DFT results

crystal  system  theory  remark  result
polar o-HfO<sub>2</sub> with 12.5% of the cations replaced by Lu and 3.12% of the O sites left vacant as compensation  σ = 0, Hf<sub>28</sub>Lu<sub>4</sub>O<sub>62</sub> SQS (one configuration), monodomain, direction 1 = longest axis, direction 3 = +P defined from the fluorite structure  r2SCAN+rVV10  not checked against measurements  d<sub>33</sub> -1.0 pm/V; d<sub>31</sub> 2.4 pm/V; d<sub>32</sub> -3.3 pm/V; d<sub>15</sub> 4.2 pm/V; d<sub>24</sub> 8.4 pm/V; d33,f (clamped film, along c) -1.42 pm/V
polar orthorhombic (Pca21) ZrO2 with Y on 12.5% of the cation sites and Nb on 12.5% of the cation sites  stress-free, one quasi-random Zr24Y4Nb4O64 cell, single domain, axis 1 the long one and 3 along the polarization as counted from fluorite  r²SCAN  not checked against measurements  d<sub>33</sub> -3.1 pm/V; d<sub>31</sub> -9.2 pm/V; d<sub>32</sub> -3.5 pm/V; d<sub>15</sub> -6.0 pm/V; d<sub>24</sub> 10.6 pm/V; d33,f (clamped film, along c) -6.04 pm/V
polar orthorhombic (Pca21) Hf<sub>0.5</sub>Zr<sub>0.5</sub>O<sub>2</sub> with Sc on 3.12% of the cation sites and P on 3.12% of the cation sites  σ = 0, Hf<sub>15</sub>Zr<sub>15</sub>ScPO<sub>64</sub> SQS (one configuration), monodomain, direction 1 = longest axis, direction 3 = +P defined from the fluorite structure  PBEsol  not checked against measurements  d<sub>33</sub> -1.6 pm/V; d<sub>31</sub> -3.4 pm/V; d<sub>32</sub> -2.6 pm/V; d<sub>15</sub> -2.7 pm/V; d<sub>24</sub> 8.7 pm/V; d33,f (clamped film, along c) -3.62 pm/V
wurtzite GaN co-doped with Ca (12.5% of cation sites) and Si (12.5% of cation sites)  zero stress, single Ga<sub>36</sub>Ca<sub>6</sub>Si<sub>6</sub>N<sub>48</sub> SQS, monodomain state  PBEsol  the same calculation in r2SCAN+rVV10 missed its lab check  d<sub>33</sub> 4.0 pm/V; d<sub>31</sub> -1.9 pm/V; d<sub>15</sub> -4.2 pm/V; d33,f (clamped film, along c) 2.81 pm/V
wurtzite GaN with B on 20.8% of the cation sites  stress-free, one quasi-random Ga38B10N48 cell, single domain  r²SCAN  the same calculation in r2SCAN+rVV10 missed its lab check; functionals disagree widely  d<sub>33</sub> 0.7 pm/V; d33,f (clamped film, along c) 0.24 pm/V
wurtzite AlN:Y with 25% cation substitution and Y columns running along the c axis  fully relaxed Al<sub>36</sub>Y<sub>12</sub>N<sub>48</sub> supercell, single-domain  LDA  the same calculation in r2SCAN+rVV10 missed its lab check  d<sub>33</sub> 11.2 pm/V; d<sub>31</sub> -4.8 pm/V; d<sub>15</sub> -5.3 pm/V; d33,f (clamped film, along c) 7.33 pm/V
wurtzite ZnO with Cd on 8.33% of the cation sites  stress-free, one quasi-random Zn44Cd4O48 cell, single domain  HSE06  the same calculation in r2SCAN+rVV10 missed its lab check  d<sub>33</sub> 11.1 pm/V; d<sub>31</sub> -5.3 pm/V; d<sub>15</sub> -10.9 pm/V; d33,f (clamped film, along c) 5.75 pm/V
wurtzite AlN co-doped with B (16.7% of cation sites) and Gd (16.7% of cation sites)  zero stress, single Al<sub>32</sub>B<sub>8</sub>Gd<sub>8</sub>N<sub>48</sub> SQS, monodomain state  r2SCAN+rVV10  this method missed its lab check  d<sub>33</sub> 8.9 pm/V; d<sub>31</sub> -4.0 pm/V; d<sub>15</sub> -4.3 pm/V; d33,f (clamped film, along c) 5.65 pm/V
polar orthorhombic (Pca21) ZrO<sub>2</sub> with Zn on 3.12% of the cation sites and Mo on 3.12% of the cation sites  σ = 0, Zr<sub>30</sub>ZnMoO<sub>64</sub> SQS (one configuration), monodomain, direction 1 = longest axis, direction 3 = +P defined from the fluorite structure  r2SCAN+rVV10  not checked against measurements  d<sub>33</sub> -2.8 pm/V; d<sub>31</sub> -5.8 pm/V; d<sub>32</sub> -3.4 pm/V; d<sub>15</sub> -4.1 pm/V; d<sub>24</sub> 9.0 pm/V; d33,f (clamped film, along c) -5.37 pm/V
polar orthorhombic (Pca21) ZrO2 with Ba on 6.25% of the cation sites and W on 6.25% of the cation sites  stress-free, one quasi-random Zr28Ba2W2O64 cell, single domain, axis 1 the long one and 3 along the polarization as counted from fluorite  PBEsol  not checked against measurements; uncertain, as one strain is very soft; functionals disagree widely  d<sub>33</sub> -6.1 pm/V
polar orthorhombic (Pca21) ZrO<sub>2</sub> with Mg on 3.12% of the cation sites and Ta on 6.25% of the cation sites  σ = 0, Zr<sub>29</sub>Ta<sub>2</sub>MgO<sub>64</sub> SQS (one configuration), monodomain, direction 1 = longest axis, direction 3 = +P defined from the fluorite structure  r2SCAN+rVV10  not checked against measurements  d<sub>33</sub> -2.7 pm/V; d<sub>31</sub> -3.2 pm/V; d<sub>32</sub> -3.0 pm/V; d<sub>15</sub> -3.2 pm/V; d<sub>24</sub> 8.5 pm/V; d33,f (clamped film, along c) -4.54 pm/V
Ti-doped wurtzite GaN with Ti on 12.5% of cation sites and charge-compensating vacancies on 4.17% of cation sites  zero stress, single Ga<sub>40</sub>Ti<sub>6</sub>N<sub>48</sub> SQS, monodomain state  PBEsol  the same calculation in r2SCAN+rVV10 missed its lab check  d<sub>33</sub> 4.3 pm/V; d<sub>31</sub> -1.8 pm/V; d<sub>15</sub> -3.0 pm/V; d33,f (clamped film, along c) 3.14 pm/V
Pca2₁ ZrO<sub>2</sub> with 6.25% Ta on cation sites and 3.12% N on anion sites  σ = 0, Zr<sub>30</sub>Ta<sub>2</sub>O<sub>62</sub>N<sub>2</sub> SQS (one configuration), monodomain, direction 1 = longest axis, direction 3 = +P defined from the fluorite structure  LDA  not checked against measurements  d<sub>33</sub> -2.9 pm/V; d<sub>31</sub> -1.2 pm/V; d<sub>32</sub> -2.9 pm/V; d<sub>15</sub> -2.6 pm/V; d<sub>24</sub> 9.4 pm/V; d33,f (clamped film, along c) -4.38 pm/V
Al-doped polar orthorhombic (Pca2_1) Hf<sub>0.5</sub>Zr<sub>0.5</sub>O<sub>2</sub> with Al on 6.25% of cation sites, compensating vacancies on 1.56% and uncompensated vacancies on 3.12% of the O sites  σ = 0, Hf<sub>15</sub>Zr<sub>15</sub>Al<sub>2</sub>O<sub>61</sub> SQS (one configuration), monodomain, direction 1 = longest axis, direction 3 = +P defined from the fluorite structure  HSE06  not checked against measurements; uncertain, as one strain is very soft  d<sub>33</sub> -2.4 pm/V; d<sub>31</sub> -5.9 pm/V; d<sub>32</sub> -0.6 pm/V; d<sub>15</sub> -6.8 pm/V; d<sub>24</sub> 10.6 pm/V
polar o-ZrO<sub>2</sub> with 18.8% of the cations replaced by Ti  σ = 0, Zr<sub>26</sub>Ti<sub>6</sub>O<sub>64</sub> SQS (one configuration), monodomain, direction 1 = longest axis, direction 3 = +P defined from the fluorite structure  HSE06  not checked against measurements; uncertain, as one strain is very soft; functionals disagree widely  d<sub>33</sub> -4.5 pm/V
wurtzite Al<sub>0.67</sub>Sc<sub>0.33</sub>N with 2.08% La on the cation sublattice  zero stress, single Al<sub>31</sub>Sc<sub>16</sub>LaN<sub>48</sub> SQS, monodomain state  r2SCAN+rVV10  this method missed its lab check  d<sub>33</sub> 22.4 pm/V; d<sub>31</sub> -8.2 pm/V; d<sub>15</sub> -3.2 pm/V; d33,f (clamped film, along c) 12.07 pm/V